DFT results

AgNiLa4 in F-43m, cubic was studied in DFT-r2SCAN, where its ρ_calc equals 6.95 g/cm^3, its cohesive energy of the solid equals 4.07 eV atom⁻¹ and its electronic density of states at the Fermi level N(EF) equals 1.114 per eV per atom.

skutterudite FeSb3 was studied in DFT-r2SCAN, where its ρ_calc equals 7.18 g/cm^3, its cohesive energy of the solid equals 3.03 eV atom⁻¹ and its electronic density of states at the Fermi level N(EF) equals 0.16 per eV per atom.

Within DFT-r2SCAN, Mg14GdLiSe16 in I4/mmm, tetragonal is found to have a ρ_calc of 4.38 g/cm^3 and an energy relative to competing phases of 166 meV atom⁻¹.

Rh2ZrMg in P63/mmc, hexagonal was studied in DFT-r2SCAN, where its ρ_calc equals 7.81 g/cm^3, its energy relative to competing phases equals 254 meV atom⁻¹, its cohesive energy of the solid equals 5.17 eV atom⁻¹ and its electronic density of states at the Fermi level N(EF) equals 0.60 per eV per atom.

HfTl4S4 in P21/c, monoclinic was studied in r2SCAN+rVV10, where its ρ_calc equals 7.22 g/cm^3, its energy relative to competing phases equals 76 meV atom⁻¹ and its cohesive energy of the solid equals 4.03 eV atom⁻¹.

fergusonite TaLuO4 in C2/c, monoclinic was studied in DFT-r2SCAN, where its ρ_calc equals 9.82 g/cm^3, its energy relative to competing phases equals -60 meV atom⁻¹ and its cohesive energy of the solid equals 7.46 eV atom⁻¹. When TaLuO4 (phase not stated) is measured, the density is 9.75 g/cm³.

In4Ni3Cs in R-3m, rhombohedral was studied in r2SCAN+rVV10, where its ρ_calc equals 6.92 g/cm^3, its energy relative to competing phases equals 28 meV atom⁻¹, its cohesive energy of the solid equals 3.47 eV atom⁻¹ and its electronic density of states at the Fermi level N(EF) equals 0.68 per eV per atom.

Within DFT-r2SCAN, La3As2S in Immm, orthorhombic is found to have a ρ_calc of 5.84 g/cm^3, an energy relative to competing phases of -4 meV atom⁻¹, a cohesive energy of the solid of 5.48 eV atom⁻¹ and an electronic density of states at the Fermi level N(EF) of 0.31 per eV per atom.

Within DFT-r2SCAN, SrAs in P-62m, hexagonal is found to have a ρ_calc of 4.36 g/cm^3, an energy relative to competing phases of -31 meV atom⁻¹ and a cohesive energy of the solid of 3.62 eV atom⁻¹.

SrCaCoAlO5 in P212121 was studied in DFT-r2SCAN, where its ρ_calc equals 4.34 g/cm^3 and its cohesive energy of the solid equals 5.63 eV atom⁻¹.

Within r2SCAN+rVV10, ordered Cd0.125Zn0.875P2 in C2, monoclinic is found to have a ρ_calc of 3.71 g/cm^3, an energy relative to competing phases of 4 meV atom⁻¹ and a cohesive energy of the solid of 3.20 eV atom⁻¹.

Within DFT-r2SCAN, Rb2W2O7 in P-1 is found to have a ρ_calc of 5.58 g/cm^3, an energy relative to competing phases of 19 meV atom⁻¹ and a cohesive energy of the solid of 5.75 eV atom⁻¹.

Cs6SbTe5O11F7 in P-1, triclinic was studied in r2SCAN+rVV10, where its ρ_calc equals 4.84 g/cm^3 and its energy relative to competing phases equals 16 meV atom⁻¹.

Within DFT-r2SCAN, ZnSc3InGa4TiO15 in P21 is found to have a ρ_calc of 5.39 g/cm^3, an energy relative to competing phases of 40 meV atom⁻¹ and a cohesive energy of the solid of 5.67 eV atom⁻¹.

Sr2SnGe3P6O24 in P-1, triclinic was studied in r2SCANh, where its ρ_calc equals 4.06 g/cm^3 and its energy relative to competing phases equals 12 meV atom⁻¹.

Within DFT-r2SCAN, Sc3SiSb in I4/mmm is found to have a ρ_calc of 4.21 g/cm^3, an energy relative to competing phases of 116 meV atom⁻¹, a cohesive energy of the solid of 4.66 eV atom⁻¹ and an electronic density of states at the Fermi level N(EF) of 0.69 per eV per atom.

Zr7W16SbO64 in R3 was studied in DFT-r2SCAN, where its ρ_calc equals 5.06 g/cm^3, its energy relative to competing phases equals 56 meV atom⁻¹ and its cohesive energy of the solid equals 6.57 eV atom⁻¹.

RuCuSr2O6 in P21/m, monoclinic was studied in DFT-r2SCAN, where its ρ_calc equals 6.10 g/cm^3 and its cohesive energy of the solid equals 4.96 eV atom⁻¹.

Within DFT-r2SCAN, double perovskite SnMgLa2O6 is found to have a ρ_calc of 6.61 g/cm^3, an energy relative to competing phases of -13 meV atom⁻¹ and a cohesive energy of the solid of 6.06 eV atom⁻¹.

Within r2SCAN+U, Cu6Ge5O14(BO3)F in P1 is found to have a ρ_calc of 3.46 g/cm^3 and an energy relative to competing phases of 73 meV atom⁻¹.

ordered Mg0.25Zn0.75S in P-43m, cubic was studied in r2SCAN+rVV10, where its ρ_calc equals 3.60 g/cm^3, its energy relative to competing phases equals 27 meV atom⁻¹ and its cohesive energy of the solid equals 3.52 eV atom⁻¹.

Y4Rh3 in I-43d was studied in revTPSS, where its ρ_calc equals 7.14 g/cm^3 and its electronic density of states at the Fermi level N(EF) equals 0.59 per eV per atom.

TaSc4N4 in P3m1, trigonal was studied in DFT-r2SCAN, where its ρ_calc equals 6.25 g/cm^3, its energy relative to competing phases equals 94 meV atom⁻¹, its cohesive energy of the solid equals 6.65 eV atom⁻¹ and its electronic density of states at the Fermi level N(EF) equals 0.16 per eV per atom.

Ga13Cs6Ge13As8 in F-43m, cubic was studied in DFT-r2SCAN, where its ρ_calc equals 5.47 g/cm^3, its energy relative to competing phases equals 20 meV atom⁻¹, its cohesive energy of the solid equals 3.15 eV atom⁻¹ and its electronic density of states at the Fermi level N(EF) equals 0.07 per eV per atom.